First-principles data

CCO* dissociation to C2* + O* at the (111) surface of rhodium | harmonic transition-state theory on optB88-vdW//rev-vdW-DF2 (remark: the same calculation in rev-vdW-DF2 missed its lab check on barriers) | 200 °C forward rate constant, log10(k/s⁻¹) -16.8 | 300 °C forward rate constant, log10(k/s⁻¹) -11.8 | 400 °C forward rate constant, log10(k/s⁻¹) -8.3 | lg(k_rev/s⁻¹) at 300 °C, site-normalised, unit coverages -2.2
CF3C(O)CHC(CF)O* dissociation to CC(O)CHC(CF3)O* + F* at the (0001) surface of ruthenium | harmonic transition-state theory on r2SCAN+rVV10//rev-vdW-DF2 (remark: the same calculation in rev-vdW-DF2 missed its lab check on barriers) | 200 °C forward rate constant, log10(k/s⁻¹) 8.3 | 300 °C forward rate constant, log10(k/s⁻¹) 9.2 | 400 °C forward rate constant, log10(k/s⁻¹) 9.8 | lg(k_rev/s⁻¹) at 300 °C, site-normalised, unit coverages 0.6
the reaction Ti(cyclo[CCHCHCHCHCH])(C6H6)* → Ti(C6H6)* + cyclo[CCHCHCHCHCH]* on Si-terminated C54-TiSi2(111) | harmonic transition-state theory on r2SCAN+rVV10//rev-vdW-DF2 (remark: the same calculation in rev-vdW-DF2 missed its lab check on barriers; the saddle has no imaginary mode on a rigid slab) | 200 °C forward rate constant, log10(k/s⁻¹) 8.3 | 300 °C forward rate constant, log10(k/s⁻¹) 9.0 | 400 °C forward rate constant, log10(k/s⁻¹) 9.6 | lg(k_rev/s⁻¹) at 300 °C, site-normalised, unit coverages -0.2
elementary step MoOCl4* → MoOCl3* + Cl* on O-covered Mo(110) with 6.2 preadsorbed O atoms per nm², surface cell area 1.12 nm² | harmonic transition-state theory on r2SCAN+rVV10//rev-vdW-DF2 (remark: the same calculation in rev-vdW-DF2 missed its lab check on clean surfaces' barriers; an adsorbed state may be short-lived; it may split as it lands; no saddle, as the path falls straight to the products; may be too fast, as any rise to the separated fragments isn't counted) | 200 °C forward rate constant, log10(k/s⁻¹) 10.1 | 300 °C forward rate constant, log10(k/s⁻¹) 10.5 | 400 °C forward rate constant, log10(k/s⁻¹) 10.7
*CH2 → *CH + *H on the Al/Sc-terminated Al3Sc(111) facet | harmonic transition-state theory on optB88-vdW//rev-vdW-DF2 (remark: the same calculation in rev-vdW-DF2 missed its lab check on barriers) | 200 °C forward rate constant, log10(k/s⁻¹) 1.0 | 300 °C forward rate constant, log10(k/s⁻¹) 3.2 | 400 °C forward rate constant, log10(k/s⁻¹) 4.7 | lg(k_rev/s⁻¹) at 300 °C, site-normalised, unit coverages 5.4
the reaction AlCl2I* → AlCl2* + I* on Al/Ir-terminated IrAl(110) | harmonic transition-state theory on RPBE//rev-vdW-DF2 | 200 °C forward rate constant, log10(k/s⁻¹) 12.1 | 300 °C forward rate constant, log10(k/s⁻¹) 12.1 | 400 °C forward rate constant, log10(k/s⁻¹) 12.2 | lg(k_rev/s⁻¹) at 300 °C, site-normalised, unit coverages 9.2 | log10 of the reactive sticking probability at 300 °C 0.0
the reaction CH3CH2CH2CH* → CH3CH2CH2C* + H* on Si-terminated tetragonal WSi2(112) | harmonic transition-state theory on optB88-vdW//rev-vdW-DF2 (remark: the same calculation in rev-vdW-DF2 missed its lab check on barriers) | 200 °C forward rate constant, log10(k/s⁻¹) 6.4 | 300 °C forward rate constant, log10(k/s⁻¹) 7.6 | 400 °C forward rate constant, log10(k/s⁻¹) 8.4 | lg(k_rev/s⁻¹) at 300 °C, site-normalised, unit coverages 3.4
reaction Ta(N(CH3)2)5(NH3)* → Ta(N(CH3)2)5* + NH3* on N-terminated ε-TaN(10-11) | harmonic transition-state theory on optB88-vdW//rev-vdW-DF2 (remark: the same calculation in rev-vdW-DF2 missed its lab check on barriers) | 200 °C forward rate constant, log10(k/s⁻¹) 12.2 | 300 °C forward rate constant, log10(k/s⁻¹) 12.4 | 400 °C forward rate constant, log10(k/s⁻¹) 12.5 | lg(k_rev/s⁻¹) at 300 °C, site-normalised, unit coverages -7.9
reaction Mo(N(CH3)2)2(NH)* → Mo(N(CH3)2)(NH)* + N(CH3)2* on Mo/N-terminated β-Mo2N(001) | harmonic transition-state theory on r2SCAN+rVV10//rev-vdW-DF2 (remark: the same calculation in rev-vdW-DF2 missed its lab check on barriers; only an estimate, as no saddle converged) | 200 °C forward rate constant, log10(k/s⁻¹) 7.2 | 300 °C forward rate constant, log10(k/s⁻¹) 8.2 | 400 °C forward rate constant, log10(k/s⁻¹) 8.9 | lg(k_rev/s⁻¹) at 300 °C, site-normalised, unit coverages 8.4
reaction W(N(CH3)2)* + O* → W(CH3NCH2)* + OH* on W(110) | harmonic transition-state theory on RPBE//rev-vdW-DF2 | common logarithm of the rate constant of the forward reaction in s⁻¹ per site, at 200 °C and unit coverages -6.3 | common logarithm of the rate constant of the forward reaction in s⁻¹ per site, at 300 °C and unit coverages -3.0 | common logarithm of the rate constant of the forward reaction in s⁻¹ per site, at 400 °C and unit coverages -0.7 | lg(k_rev/s⁻¹) at 300 °C, site-normalised, unit coverages 3.3
the reaction BH2Cl* → BHCl* + H* on Ni(111) | harmonic transition-state theory on RPBE//rev-vdW-DF2 | 200 °C forward rate constant, log10(k/s⁻¹) 13.0 | 300 °C forward rate constant, log10(k/s⁻¹) 13.1 | 400 °C forward rate constant, log10(k/s⁻¹) 13.1 | lg(k_rev/s⁻¹) at 300 °C, site-normalised, unit coverages 8.8 | log10 of the reactive sticking probability at 300 °C 0.0
reaction (Cp)* → cyclo[CCHCHCHCH]* + H* on Si-terminated CoSi2(111) precovered with 2.0 Co(Cp) per nm², surface cell area 1.49 nm² | harmonic transition-state theory on rev-vdW-DF2 (remark: this method missed its lab check on clean surfaces' barriers) | 200 °C forward rate constant, log10(k/s⁻¹) 9.2 | 300 °C forward rate constant, log10(k/s⁻¹) 9.9 | 400 °C forward rate constant, log10(k/s⁻¹) 10.3 | lg(k_rev/s⁻¹) at 300 °C, site-normalised, unit coverages 7.1
Si2H6* → 2 SiH3* on the Si-terminated (112) surface of tetragonal MoSi2 | harmonic transition-state theory on rev-vdW-DF2 (remark: this method missed its lab check on barriers; DFT didn't follow the whole path) | 200 °C forward rate constant, log10(k/s⁻¹) 6.0 | 300 °C forward rate constant, log10(k/s⁻¹) 7.0 | 400 °C forward rate constant, log10(k/s⁻¹) 7.7 | lg(k_rev/s⁻¹) at 300 °C, site-normalised, unit coverages -4.2 | log10 of the reactive sticking probability at 300 °C -5.0
reaction CCH2CHC* + O* → CCHCHC* + OH* on the Ir(211) surface | harmonic transition-state theory on r2SCAN+rVV10//rev-vdW-DF2 (remark: the same calculation in rev-vdW-DF2 missed its lab check on barriers) | common logarithm of the rate constant of the forward reaction in s⁻¹ per site, at 200 °C and unit coverages 0.8 | common logarithm of the rate constant of the forward reaction in s⁻¹ per site, at 300 °C and unit coverages 2.9 | common logarithm of the rate constant of the forward reaction in s⁻¹ per site, at 400 °C and unit coverages 4.4 | lg(k_rev/s⁻¹) at 300 °C, site-normalised, unit coverages 2.4
the reaction SiH2Cl2* → SiHCl2* + H* on Ni/Si-terminated NiSi(111) precovered with 1.9 acac per nm², 1.54 nm² cell, acac: acetylacetonate | harmonic transition-state theory on RPBE//rev-vdW-DF2 (remark: the reactant is unbound in this method, so this means little) | 200 °C forward rate constant, log10(k/s⁻¹) 12.8 | 300 °C forward rate constant, log10(k/s⁻¹) 12.8 | 400 °C forward rate constant, log10(k/s⁻¹) 12.9
reaction Ru(C6H6)* → Ru(cyclo[CCHCHCHCHCH])* + H* on Ru/Si-terminated CsCl-type RuSi(110) | harmonic transition-state theory on r2SCAN+rVV10//rev-vdW-DF2 (remark: the same calculation in rev-vdW-DF2 missed its lab check on barriers) | 200 °C forward rate constant, log10(k/s⁻¹) -6.1 | 300 °C forward rate constant, log10(k/s⁻¹) -2.9 | 400 °C forward rate constant, log10(k/s⁻¹) -0.6 | lg(k_rev/s⁻¹) at 300 °C, site-normalised, unit coverages 8.6
I loss from SiI3N(C(CH3)(NCH(CH3)2))(CH(CH3)2)* to give SiI2N(C(CH3)(NCH(CH3)2))(CH(CH3)2)* and I* on Ni-terminated δ-Ni2Si(100) (cell with b < a < c) | harmonic transition-state theory on optB88-vdW//rev-vdW-DF2 (remark: the same calculation in rev-vdW-DF2 missed its lab check on barriers; a lower, chelated state may have been missed; further bonds break past the saddle) | 200 °C forward rate constant, log10(k/s⁻¹) 11.7 | 300 °C forward rate constant, log10(k/s⁻¹) 11.9 | 400 °C forward rate constant, log10(k/s⁻¹) 12.0
reaction Al(CH3CH(CH2)CH3)* + H* → Al* + CH3CH(CH3)CH3* on Al-terminated γ-TiAl(110) | harmonic transition-state theory on r2SCAN+rVV10//rev-vdW-DF2 (remark: the same calculation in rev-vdW-DF2 missed its lab check on barriers; the slab's lower magnetic state isn't used) | common logarithm of the rate constant of the forward reaction in s⁻¹ per site, at 200 °C and unit coverages -11.2 | common logarithm of the rate constant of the forward reaction in s⁻¹ per site, at 300 °C and unit coverages -6.9 | common logarithm of the rate constant of the forward reaction in s⁻¹ per site, at 400 °C and unit coverages -3.9 | lg(k_rev/s⁻¹) at 300 °C, site-normalised, unit coverages 1.6
elementary step CH3CH2C* + * → CH3CHC* + H* on Mo3Si(110) with Si termination | harmonic transition-state theory on optB88-vdW//rev-vdW-DF2 (remark: the same calculation in rev-vdW-DF2 missed its lab check on barriers) | 200 °C forward rate constant, log10(k/s⁻¹) 7.8 | 300 °C forward rate constant, log10(k/s⁻¹) 8.5 | 400 °C forward rate constant, log10(k/s⁻¹) 9.1 | lg(k_rev/s⁻¹) at 300 °C, site-normalised, unit coverages 10.6
reaction CH* → C* + H* on Si-terminated MnP-type RhSi(011) (axes b < a < c) | harmonic transition-state theory on rev-vdW-DF2 (remark: this method missed its lab check on barriers) | 200 °C forward rate constant, log10(k/s⁻¹) -1.1 | 300 °C forward rate constant, log10(k/s⁻¹) 1.4 | 400 °C forward rate constant, log10(k/s⁻¹) 3.2 | lg(k_rev/s⁻¹) at 300 °C, site-normalised, unit coverages 6.6
H atom transfer from adsorbed CF3CHCHC(CF3)O to the Al-terminated θ-CuAl2(001) surface, leaving CF3CCHC(CF3)O* | harmonic transition-state theory on rev-vdW-DF2 (remark: this method missed its lab check on barriers) | 200 °C forward rate constant, log10(k/s⁻¹) -0.2 | 300 °C forward rate constant, log10(k/s⁻¹) 2.2 | 400 °C forward rate constant, log10(k/s⁻¹) 4.0 | log10 of the reactive sticking probability at 300 °C 0.0